Simulation summary

We ran DFT-r2SCAN on Nb3TcO10 (I4/mmm) and found that its total magnetic moment per atom is 0.00 μ_B/atom.
When Ca2AsN3 (Cmc21) is calculated with DFT-r2SCAN, the volumetric mass density is 3.62 g/cm3 and the cohesive energy of the solid is 4.35 eV per atom.
When Fe3CrO6 (Ia-3) is calculated with r2SCAN+U, the highest magnetic moment on any atom is 3.96 μB, the magnetization is 0.00 T and the energy change from FM to the most stable non-FM ordering is -95 meV per magnetic atom.
We ran r2SCAN+rVV10 on PdIn2Se4 (P-3m1) and found that its volumetric mass density is 5.88 g/cm3, its energy relative to competing phases is 67 meV per atom, its cohesive energy of the solid is 3.46 eV per atom and its DOS at EF is 0.29 per eV per atom.